DFT results

ScNi2In [Fm-3m] by r2SCAN meta-GGA (remark: not checked against measurements) → dimensionless electron–phonon coupling λel-ph 0.340, λtr 0.382, ω_log 13.1 meV
dissociative electron capture by SiF(NCO) in the gas phase giving SiF + NCO⁻ by CCSD(T)//ωB97X-D3(BJ) (remark: not checked against measurements) → thermochemical threshold Eth(0 K) 1.35 eV
a shorted capacitor of polar (Pca21) Hf0.5Zr0.5O2 (111) between Ru(0001) electrodes, 6 cation planes thick, ordered alloy, hcp Ru strained to fit the film, abrupt single-domain model, polarization counted from cubic fluorite, with 1/2 O removed and 1/2 F added for each outermost cation at its top interface, polarized away from the top interface by PBEsol on r²SCAN+rVV10 geometries (remark: not checked against measurements) → out-of-plane electric field Ez inside the film (negative if antiparallel to P) 2.8 MV/cm
gaseous NC4H8, name: the neutral radical of the pyrrolidino ligand by PBE0-D3(BJ)//ωB97X-D3(BJ) (remark: not checked against measurements) → vertical ionization energy 8.99 eV, adiabatic ionisation potential (AIP) for forming the rearranged cation 5.30 eV, vertical EA -0.04 eV, vertical detachment energy (VDE) of the anion 0.66 eV
Ru(0001), with a quarter layer of O in hcp hollows (2×2), S atom (bonded to 2 C, and to Ru of the surface) of intact adsorbed thiophene, coverage 0.99 per nm² by r²SCAN ΔSCF on r²SCAN+rVV10 geometries (remark: not checked against measurements; partly dissociated, with a bond stretched by over 18%; a bond of the surface opens) → core-level S 2p3/2 binding-energy shift (relative to S bonded to 2 C in gaseous thiophene, after adding the adsorbate-free surface's work function) -2.22 eV, initial-state part of the S 2p3/2 shift (relative to S bonded to 2 C in gaseous thiophene, after adding the adsorbate-free surface's work function) 1.00 eV, final-state (screening) part of the S 2p3/2 shift (relative to S bonded to 2 C in gaseous thiophene, after adding the adsorbate-free surface's work function) -3.22 eV
Au (gold) [Fm-3m], suspended 0.55 nm diameter [110]-oriented nanowire, 4 atoms per unit cell by r2SCAN meta-GGA (remark: not checked against measurements) → formation energy per atom relative to the parent bulk crystal at 0 K 0.896 eV/atom, excess energy per unit nominal surface area at 0 K 1.13 J/m^2
gas-phase reaction In(OSiMe3)3 → In(OSiMe3)2 + OSiMe3 by r²SCAN-D4//PBE0-D3(BJ) (remark: not checked against measurements) → BDE at 298 K 343.3 kJ/mol
AlMe3 adsorbed on hydroxylated tetragonal SrTiO3(001), SrO-ended, with 3.3 OH that bridge two Sr and 3.3 lattice OH per nm², intact molecule, surface coverage 0.83 nm^-2 by HSE06-D3//r²SCAN+rVV10 (remark: not checked against measurements; the real surface's reconstruction is left out; counts from the monomer, though the vapour can be largely dimers; the surface is metastable, as it has a lower form; a bond of the surface opens) → adsorbate binding energy Eb (more negative = stronger binding) -2.74 eV
α-cristobalite SiO2(101) slab with single (Q3) silanols at a coverage of 4.9 nm⁻², surface Si atom (bonded to 3 O, and to Al of the adsorbate; 1.7 Å below the adsorbate-free surface's top heavy atom) beside reacted AlCl (turned into AlClHO (with OH from the slab, on O and Si)), areal coverage of 0.61 per square nanometer by r²SCAN ΔSCF on r²SCAN+rVV10 geometries (remark: its lab check passed, but had no case like this; other products may be lower) → Si 2p3/2 core ionization energy (relative to the vacuum level of the surface with no adsorbate, calibrated using one experimental peak) 107.45 eV, binding energy offset of the silicon 2p3/2 photoemission peak from the substrate's own peak -1.19 eV, initial-state contribution to the Si 2p3/2 core-level shift relative to the substrate peak -0.69 eV, final-state relaxation term in BE(Si 2p3/2) − BE(substrate Si 2p3/2) -0.50 eV
gas-phase dissociation SnHMe2 → SnHMe + CH3 by B2GP-PLYP-D3(BJ)//ωB97X-D3(BJ) (remark: not checked against measurements) → bond cleavage energy at 0 K 1.65 eV
native cobalt oxide, modelled as wurtzite CoO(0001) with 5.7 bridging OH/nm², reaction [C2H3O2]* + Ru(EtCp)2 → EtCp* + [C2H3O2]Ru(EtCp)* (Ru(EtCp)2 = bis(ethylcyclopentadienyl)ruthenium) at a full inhibitor layer of acetic acid (bound by AcOH + OH* → C2H3O2* + H2O; 5.7 per nm²), at a gas pressure of 10 Pa, in a 1.40 nm² simulation cell by transition-state theory on rev-vdW-DF2//r²SCAN+rVV10 (remark: not checked against measurements; from a constrained structure, not a true saddle; this method nearly closes the oxide's gap; with estimated vibrations) → log10(k/s⁻¹) from the adsorbed state at 250 °C -29.1
reaction SiI* + H* → HI* + Si* on Si-terminated tetragonal MoSi2(112) precovered with 7.3 Si per nm², lateral cell area: 1.24 nm² by harmonic transition-state theory on optB88-vdW//rev-vdW-DF2 (remark: the same calculation in rev-vdW-DF2 missed its lab check on clean surfaces' barriers; the surface itself rearranges; the layer rearranges into a lower form than its reference; an adsorbed state may be short-lived; the search may have missed a lower arrangement of the layer; only an estimate, as no saddle converged) → 200 °C forward rate constant per site at unit coverages, log10(k/s⁻¹) -14.7, 300 °C forward rate constant per site at unit coverages, log10(k/s⁻¹) -10.1, 400 °C forward rate constant per site at unit coverages, log10(k/s⁻¹) -6.8